Q: What does r²SCAN give for a Ba substitutional on Ra (BaRa) in Ra<sub>2</sub>YOsO<sub>6</sub> in Fm-3m (substitution level 1/8) (remark: not the ground state)?
A: The net spin moment of the cell is 12 μB and the largest spin moment on one atom is 1.608 μB.

Task: estimate the GGA-PBEsol result for a Ni substitutional on Al (NiAl) in copper aluminium ditelluride in I-42d (10% Ni substitution) (remark: doubtful: the moment doesn't fit the electron count, so bands are partly filled on this k-mesh).
Answer: net spin moment of the cell 1.705 μB and largest spin moment on one atom 0.711 μB

Task: estimate the r²SCAN result for a Nb substitutional on Ru (NbRu) in Sr<sub>3</sub>CoRuO<sub>6</sub> in R-3c (substitution level 1/4).
Answer: net spin moment of the cell 17 μB and largest spin moment on one atom 2.587 μB

Q: What does r²SCAN give for a neutral Sn vacancy in Rb4Zn2PbSn in Amm2 (32-atom cell) (remark: doubtful: the moment doesn't fit the electron count, so bands are partly filled on this k-mesh)?
A: The net spin moment of the cell is 1.251 μB and the largest spin moment on one atom is 0.047 μB.

Task: estimate the LDA result for a Mo substitutional on vanadium (Mo<sub>V</sub>) in vanadium(II) selenide in Cmcm (substitution level 1/16).
Answer: net spin moment of the cell 1.003 μB and largest spin moment on one atom 2.101 μB

Q: What does mBJ give for a Te substitutional on I (TeI) (6-fold site) in AgHgSI in Pmma (substitution level 1/8)?
A: The net spin moment of the cell is 1 μB and the largest spin moment on one atom is 0.334 μB.

Q: What does r²SCAN give for a Pt substitutional on Li (PtLi) in LiSr<sub>2</sub>SiO<sub>4</sub>F in P2<sub>1</sub>/m (substitution level 1/4)?
A: The net spin moment of the cell is 1 μB and the largest spin moment on one atom is 0.544 μB.

Task: estimate the r²SCAN result for a neutral vacant Fe site (VFe) in dimagnesium iron hexahydride in Fm-3m (supercell size: 36 atoms).
Answer: net spin moment of the cell 2 μB and largest spin moment on one atom 0.132 μB

Task: estimate the r²SCAN+D3(BJ)-ATM result for a Li substitutional on Be (LiBe) in strontium tetrafluoroberyllate in P2<sub>1</sub>/c (substitution level 1/8).
Answer: net spin moment of the cell 1 μB and largest spin moment on one atom 0.529 μB

Task: estimate the r²SCAN+D3(BJ) result for a neutral vacant As site (VAs) (site 1 of 5) in In<sub>4</sub>Ga<sub>3</sub>P<sub>2</sub>As<sub>5</sub> in R3m (supercell size: 42 atoms) (remark: doubtful: the moment doesn't fit the electron count, so bands are partly filled on this k-mesh).
Answer: net spin moment of the cell 0.875 μB and largest spin moment on one atom 0.095 μB

Task: estimate the r²SCAN+D3(BJ)-ATM result for a C substitutional on N (CN) (site 1 of 3) in N<sub>5</sub>S<sub>5</sub>Cl in C2/c (substitution level 1/20).
Answer: net spin moment of the cell 1 μB and largest spin moment on one atom 0.186 μB

Q: What does GGA-PBEsol give for a Mo substitutional on Sr (MoSr) in tetragonal SrCuO<sub>2</sub> (substitution level 1/8) (remark: doubtful)?
A: The net spin moment of the cell is 1.772 μB.

Q: What does rMS-RPBEl give for Mg substituting for Mn in Rb2MnF5 in P4/mmm (1 in 4) (remark: doubtful: the moment doesn't fit the electron count, so bands are partly filled on this k-mesh)?
A: The net spin moment of the cell is 3.387 μB and the largest spin moment on one atom is 3.640 μB.

Q: What does mBEEF give for a Cd substitutional on Ge (CdGe) in Ge<sub>2</sub>N<sub>2</sub>O in Cm (substitution level 1/12)?
A: The net spin moment of the cell is 2 μB and the largest spin moment on one atom is 0.606 μB.

Q: What does PBEsol+SOC give for a neutral Pb interstitial in BaPbOsO6 in P312 (27-atom cell) (remark: doubtful: the moment doesn't fit the electron count, so bands are partly filled on this k-mesh)?
A: The net spin moment of the cell is 1.795 μB, the largest spin moment on one atom is 0.378 μB and the largest orbital moment on one atom, in size is 0.077 μB.

Q: What does GGA-PBEsol give for a neutral Fe-on-Hf antisite defect (FeHf) in HfFe<sub>2</sub>Al in P4/mmm (supercell size: 32 atoms) (remark: doubtful: two programs disagree under PBEsol)?
A: The net spin moment of the cell is 7.066 μB.

Task: estimate the r²SCAN result for a neutral In vacancy (site 2 of 3) in In3AlN4 in Pmn21 (32-atom cell).
Answer: net spin moment of the cell 3 μB

Q: What does r²SCAN+D3(BJ) give for a neutral S-on-Ag antisite defect (SAg) in CsMgAgS<sub>2</sub> in Cmme (supercell size: 30 atoms)?
A: The net spin moment of the cell is 1 μB and the largest spin moment on one atom is 0.301 μB.

Q: What does LDA+U give for a neutral vacant Si site (VSi) in MgZrSi<sub>2</sub>O<sub>7</sub> in C2 (supercell size: 33 atoms)?
A: The net spin moment of the cell is 4 μB and the largest spin moment on one atom is 0.808 μB.

Q: What does vdW-DF-C09 give for a neutral Si vacancy (site 2 of 2) in keatite (SiO2) in P43212 (36-atom cell)?
A: The net spin moment of the cell is 4 μB and the largest spin moment on one atom is 0.852 μB.

Task: estimate the TASK result for a neutral native Cl interstitial (Cl<sub>i</sub>) in TlHgInCl<sub>6</sub> in P312 (supercell size: 27 atoms).
Answer: net spin moment of the cell 1 μB and largest spin moment on one atom 0.534 μB

Q: What does GGA-PBEsol give for a neutral As-on-Al antisite (site 1 of 3) in Ga4Al3AsSb6 in P1 (42-atom cell) (remark: doubtful)?
A: The net spin moment of the cell is 0.213 μB and the largest spin moment on one atom is 0.022 μB.

Q: What does r²SCAN give for a Ta substitutional on Ca (TaCa) in orthorhombic calcium zirconium trioxide (12.5% Ta substitution)?
A: The net spin moment of the cell is 1 μB and the largest spin moment on one atom is 0.363 μB.

Q: What does r²SCAN give for a Na substitutional on Sn (NaSn) in rutile tin(IV) oxide in P4<sub>2</sub>/mnm (12.5% Na substitution) (remark: doubtful)?
A: The net spin moment of the cell is 3 μB and the largest spin moment on one atom is 0.514 μB.